First-principles data

Task: estimate the hybrid DFT (HSE06) result for a Mo(Nb) center in WC-type NbN (space group P-6m2, #187) (12.5% Mo doping).
Answer: near-Fermi-level density of states (DOS, window half-width ≈ 0.4 eV) 0.123 states/eV per atom

Q: What does r²SCAN+rVV10 give for Mo2AsP (space group P-6m2, #187)?
A: The near-Fermi-level density of states (DOS, window half-width ≈ 0.4 eV) is 0.420 states/eV per atom.

Task: estimate the DFT (LDA) result for SrZn (space group Pnma, #62).
Answer: near-Fermi-level density of states (DOS, window half-width ≈ 0.4 eV) 0.874 states/eV per atom

Q: What does hybrid DFT (HSE06) give for La2Cu2Al3Ga3 (space group C2, #5)?
A: The near-Fermi-level density of states (DOS, window half-width ≈ 0.4 eV) is 0.229 states/eV per atom and the enthalpy of mixing ΔH_mix from the I4mm end members LaCuGa3 and LaCuAl3 is -30.54 meV per atom.

Q: What does optB88-vdW give for an Y(Ba) center in BaCoSi2 (space group Pmmn, #59) (site fraction 1/8)?
A: The near-Fermi-level density of states (DOS, window half-width ≈ 0.4 eV) is 0.533 states/eV per atom.

Q: What does DFT-PBEsol give for Cu3AsS3Se (space group Cm)?
A: The near-Fermi-level density of states (DOS, window half-width ≈ 0.4 eV) is 0.319 states/eV per atom.

Task: estimate the WC result for Pt7Ag (space group Fm-3m, #225).
Answer: near-Fermi-level density of states (DOS, window half-width ≈ 0.4 eV) 1.195 states/eV per atom

Task: estimate the hybrid DFT (HSE06) result for a Zr(Hf)× center in Hf2Zr2C3 (space group P-1, #2) (periodic cell with 28 atoms).
Answer: near-Fermi-level density of states (DOS, window half-width ≈ 0.4 eV) 0.267 states/eV per atom

Q: What does DFT-PBEsol give for MgAg3Ga3 (space group R-3m, #166)?
A: The near-Fermi-level density of states (DOS, window half-width ≈ 0.4 eV) is 0.314 states/eV per atom.

Task: estimate the DFT-PBEsol result for a Ga(Ge) center (next to 5 Ni and 4 Pt) in PtNi3Ge2 (space group P4mm, #99) (25% Ga doping).
Answer: near-Fermi-level density of states (DOS, window half-width ≈ 0.4 eV) 0.349 states/eV per atom

Task: estimate the HSEsol result for LiSr3Ru2O9 (space group P-3, #147).
Answer: near-Fermi-level density of states (DOS, window half-width ≈ 0.4 eV) 0.411 states/eV per atom

Task: estimate the DFT-PBEsol result for Hf3PTe3 (space group P2_1/m, #11).
Answer: near-Fermi-level density of states (DOS, window half-width ≈ 0.4 eV) 0.371 states/eV per atom

Q: What does hybrid DFT (HSE06) give for a Pt(Cu) center in Sc4ZrCu (space group P4/mmm, #123) (site fraction 1/4)?
A: The near-Fermi-level density of states (DOS, window half-width ≈ 0.4 eV) is 0.838 states/eV per atom.

Task: estimate the hybrid DFT (HSE06) result for a Ca(i)× center in Ca2MgZn3 (space group R-3m, #166) (periodic cell with 24 atoms).
Answer: near-Fermi-level density of states (DOS, window half-width ≈ 0.4 eV) 0.416 states/eV per atom

Task: estimate the r²SCAN+D3(BJ) result for a Se(i)× center in Hf3Sn2Se5Te5 (space group P1, #1) (periodic cell with 30 atoms).
Answer: near-Fermi-level density of states (DOS, window half-width ≈ 0.4 eV) 0.246 states/eV per atom

Q: What does vdW-DF-cx give for an As(V) center in D022 VAl3 (site fraction 1/9)?
A: The near-Fermi-level density of states (DOS, window half-width ≈ 0.4 eV) is 0.366 states/eV per atom.

Task: estimate the HSEsol result for VPt3 (space group Pm-3m).
Answer: near-Fermi-level density of states (DOS, window half-width ≈ 0.4 eV) 0.459 states/eV per atom, spin polarization P close to the Fermi level 38.66 % and maximum local spin moment 1.871 μ_B
Experimentally, VPt3 (phase not stated) has an ordered moment of 1 μB (for V, 1.7 K, atomically ordered).

Task: estimate the r²SCAN+rVV10 result for an O(N) center in Ca2Fe2Ge2N (space group C2/m, #12) (site fraction 1/4).
Answer: near-Fermi-level density of states (DOS, window half-width ≈ 0.4 eV) 0.513 states/eV per atom, spin polarization P close to the Fermi level -23.99 %, net magnetic moment of the simulation cell (spin only) 22.7 μ_B and maximum local spin moment 2.771 μ_B

Q: What does hybrid DFT (HSE06) give for a W(Se)× center (site 1 of 7) in TaW3SSe7 (space group Cm, #8) (periodic cell with 24 atoms)?
A: The near-Fermi-level density of states (DOS, window half-width ≈ 0.4 eV) is 0.328 states/eV per atom.

Q: What does DFT (r2SCAN) give for Ca3BiO6 (space group R-3, #148)?
A: The near-Fermi-level density of states (DOS, window half-width ≈ 0.4 eV) is 0.999 states/eV per atom.

Q: What does r²SCAN-L give for a V(Mg)× center in MgY2N (space group P6_3/mmc, #194) (periodic cell with 32 atoms)?
A: The near-Fermi-level density of states (DOS, window half-width ≈ 0.4 eV) is 0.851 states/eV per atom.

Q: What does WC give for a Cr(W) center in HfWRuC (space group P-6m2, #187) (site fraction 1/8)?
A: The near-Fermi-level density of states (DOS, window half-width ≈ 0.4 eV) is 0.583 states/eV per atom.

Task: estimate the optB88-vdW result for AuSb4Te7 (space group P-3m1, #164).
Answer: near-Fermi-level density of states (DOS, window half-width ≈ 0.4 eV) 0.347 states/eV per atom

Task: estimate the r²SCAN+SOC result for a V(Ba)× center in Ba2IrAgN (space group P4/mmm, #123) (periodic cell with 30 atoms).
Answer: near-Fermi-level density of states (DOS, window half-width ≈ 0.4 eV) 0.374 states/eV per atom

Q: What does DFT (LDA) give for a Ga(Al) center in Pu3Al (space group P4mm, #99) (site fraction 1/8)?
A: The near-Fermi-level density of states (DOS, window half-width ≈ 0.4 eV) is 2.575 states/eV per atom, the net magnetic moment of the simulation cell (spin only) is 0.047 μ_B and the maximum local spin moment is 3.475 μ_B.

Q: What does hybrid DFT (HSE06) give for a V(Pt)× center (5-fold site) in Ca2Pt3InAl4 (space group P-4m2, #115) (periodic cell with 30 atoms)?
A: The near-Fermi-level density of states (DOS, window half-width ≈ 0.4 eV) is 0.401 states/eV per atom.

Q: What does HISS give for Hf4CN3 (space group C2/m, #12)?
A: The near-Fermi-level density of states (DOS, window half-width ≈ 0.4 eV) is 0.214 states/eV per atom.

Q: What does HISS give for Sc2Cu3 (space group I4/mmm, #139)?
A: The near-Fermi-level density of states (DOS, window half-width ≈ 0.4 eV) is 0.426 states/eV per atom.

Q: What does optPBE-vdW give for Zr2HfTaC2N2 (space group C2/m)?
A: The near-Fermi-level density of states (DOS, window half-width ≈ 0.4 eV) is 0.298 states/eV per atom.

Q: What does HISS give for an Ag(Cu) center (site 4 of 5) in RuCo4Cu9 (space group P-6m2, #187) (11.1% Ag doping)?
A: The near-Fermi-level density of states (DOS, window half-width ≈ 0.4 eV) is 0.292 states/eV per atom, the spin polarization P close to the Fermi level is -16.74 %, the net magnetic moment of the simulation cell (spin only) is 8.952 μ_B and the maximum local spin moment is 1.963 μ_B.

Q: What does v2-sregTM give for a Zn(Ga) center in Ti4GaGeN2 (space group P-6m2, #187) (site fraction 1/4)?
A: The near-Fermi-level density of states (DOS, window half-width ≈ 0.4 eV) is 0.482 states/eV per atom.

Q: What does DFT-PBEsol give for an In(Sn) center (site 1 of 3) in Ca2IrPd3Sn4 (space group P-4m2, #115) (site fraction 1/16)?
A: The near-Fermi-level density of states (DOS, window half-width ≈ 0.4 eV) is 0.456 states/eV per atom.